DFT results

Calculations on the (100) surface of Pt2Pd2Ni5 (C2/m) (10.4 Å film) with AM05 yield a magnetization M of 0.6 Bohr magnetons per atom.
With r²SCAN, we obtain for KMo3Te3 (P63/m) a ΔE$_f$ of -0.6 eV/atom.
With vdW-DF3-opt2, we obtain for Ca3Pt8In (Cm) a density of states N(E) averaged over approximately E$_F$ ± 0.4 eV of 0.460 states/eV per atom.
Calculations on a neutral Sc vacancy (site 2 of 4) in Sc$_3$ZrO (Cm) (30-atom cell, from the pure elements) with r2SCAN+SOC (remark: doubtful: it includes the strain energy of another functional's geometry) yield a formation enthalpy of 2.3 eV.
Calculations on Nb$_2$Ir$_2$GaBi (Fdd2) with HISS yield a calculated largest eigenvalue gap in the neighborhood of the Fermi level of 1.426 eV and a calculated HOMO-LUMO energy gap ΔE$_{HL}$ of 1.426 eV.
Calculations on ZrVMoGe2 (Pmc21) with r²SCAN yield a bulk elastic modulus of 171 GPa.
With TASK, we obtain for DyCuSn (P63mc) a magnetization M of 1.7 Bohr magnetons per atom.
Calculations on Ca$_{10}$Bi$_4$O$_3$ (I4/mmm) with LDA yield a density of states N(E) averaged over approximately E$_F$ ± 0.4 eV of 0.476 states/eV per atom.
With WC, we obtain for NbSe (P$\bar{6}$m2) a density of states N(E) averaged over approximately E$_F$ ± 0.4 eV of 0.697 states/eV per atom.
Calculations on BaAuGe (P$\bar{6}$m2) with HSE06 (remark: doubtful: it includes the strain energy of another functional's geometry) yield a ΔE$_f$ of -0.6 eV/atom.
Calculations on a (100) film of ZrAuCu (about 8 Å thick, with Ti for the outermost Au) with PBEsol yield a calculated VBM–CBM gap of 0.0 eV.
With HSEsol, we obtain for SrTa$_2$O$_6$ (C2/m) a calculated VBM–CBM gap of 5.7 eV. As measured, SrTa2O6 (orthorhombic, Pnma) has a band gap of 4.4 eV.
Calculations on a (100)-oriented CaScSb surface (I4/mmm) (6.7 Å film) with vdW-DF-cx yield a workfunction of 2.6 eV.
With BLYP, we obtain for a substitutional Pb impurity at the Al site (site 1 of 3) in Ni$_4$AuAl$_3$ (P4/mmm) (1 in 12) (remark: doubtful: it includes the strain energy of another functional's geometry) a ΔE$_{sub}$ of 3.6 eV.
With HSE06, we obtain for a (11$\bar{2}$0)-oriented Sc$_2$N surface (R$\bar{3}$m) (4.8 Å film) (remark: doubtful: it includes the strain energy of another functional's geometry) a surface formation energy of 1.8 J/m².
With PBEsol, we obtain for WC-type ZrTe a density of states N(E) averaged over approximately E$_F$ ± 0.4 eV of 0.264 states/eV per atom.
With HSE06+D3(BJ), we obtain for a neutral Te vacancy (site 9 of 9) in BiSb5Te9 (P3m1) (45-atom cell) a calculated largest eigenvalue gap in the neighborhood of the Fermi level of 0.639 eV and a calculated HOMO-LUMO energy gap ΔE$_{HL}$ of 0.639 eV.
Calculations on a substitutional Hg impurity at the In site in wolframite InNbO$_4$ (1 in 4) with PBEsol (remark: doubtful: the moment doesn't fit the electron count, so bands are partly filled on this k-mesh) yield a calculated largest eigenvalue gap in the neighborhood of the Fermi level of 2.608 eV and a calculated HOMO-LUMO energy gap ΔE$_{HL}$ of 0.000 eV.
With WC, we obtain for a neutral H vacancy in kieserite-type H$_2$NiSeO$_5$ (36-atom cell) a total spin magnetic moment of the cell of 7 μ_B and a largest atomic spin magnetic moment of 1.600 μ_B.
With HSE06, we obtain for a substitutional Ge impurity at the Sb site in Cs$_2$Ba$_3$Cu$_2$Sb$_2$S$_{10}$ (P$\bar{1}$) (1 in 4) a calculated largest eigenvalue gap in the neighborhood of the Fermi level of 1.724 eV, a calculated HOMO-LUMO energy gap ΔE$_{HL}$ of 0.473 eV, a total spin magnetic moment of the cell of 1 μ_B and a largest atomic spin magnetic moment of 0.171 μ_B.
With PBEsol, we obtain for a (100)-oriented Ag$_2$InGaSe$_2$Te$_2$ surface (C2) (9.3 Å film) (remark: doubtful: the cells may differ in a second way, such as a distortion that only some of them made, so their differences needn't come from the stated change) an electron affinity (EA) of 4.0 eV.
With BEEF-vdW, we obtain for Ca$_2$TiNi$_3$As$_4$ (C222) a density of states N(E) averaged over approximately E$_F$ ± 0.4 eV of 0.491 states/eV per atom.
With HSE06, we obtain for B3 BeTe a calculated largest eigenvalue gap in the neighborhood of the Fermi level of 2.787 eV and a calculated HOMO-LUMO energy gap ΔE$_{HL}$ of 2.787 eV. Experimentally, it has a band gap of 2.8 eV.
Calculations on a neutral Se vacancy in Cu2GeSeTe2 (Cmc21) (36-atom cell, from the pure elements) with PET-MAD-S 1.6 (machine-learned potential) yield a formation enthalpy of 1.6 eV.
Calculations on the (100) surface of Fe10Si (C2/m) (9.9 Å film) with HSE06 yield a workfunction of 3.8 eV.
Calculations on a (001)-oriented NaInSi$_2$O$_6$ pyroxene surface (10.3 Å film) with HSE06 yield a surface formation energy of 1.2 J/m².
Calculations on CoAg$_2$Al$_2$ (R3m) with r²SCAN yield a unit-cell edge length a of 2.827 Å, a unit cell dimension c of 32.87 Å, a density ρ of 7.197 g/cm³, an avg. NN distance r$_{NN}$ of 2.661 Å and a minimum distance between any two atoms of 2.470 Å.
With rev-vdW-DF2, we obtain for the (100) surface of CrRu2 (Pnma) (5.1 Å film) a calculated VBM–CBM gap of 0.0 eV.
Calculations on YTiCu$_2$Pd$_4$ (Pmm2) with SevenNet-l3i5 (machine-learned potential) (remark: doubtful: it relaxed to a cell whose proportions differ from the given one's by over 8%) yield a G$_H$ of 20.48 GPa, an aggregate Young's modulus Y (VRH) of 58.23 GPa, a maximum phonon frequency at Γ (simulation cell) of 194.0 1/cm, an E$_{mix}$ (ref. YTiPd$_6$ and YTiCu$_6$, both Pmm2) of -66.12 meV/atom, a ν (Hill average) of 0.422 and a longitudinal sound velocity v$_l$ (polycrystalline) of 4.117 km s⁻¹.
Calculations on a neutral O interstitial in Hf4GePN2 (P-6m2) (32-atom cell) with rMS-RPBEl yield a density of states N(E) averaged over approximately E$_F$ ± 0.4 eV of 0.302 states/eV per atom.
With r2SCAN-L, we obtain for a sheet of BiTeSe$_4$ (P$\bar{1}$) (3 layers) a density of states N(E) averaged over approximately E$_F$ ± 0.2 eV of 0.616 states/eV per atom.
With HLE16, we obtain for a (010)-oriented Cd$_4$HgSeTe$_4$ surface (Cm) (6.8 Å film) an IP of 6.6 eV.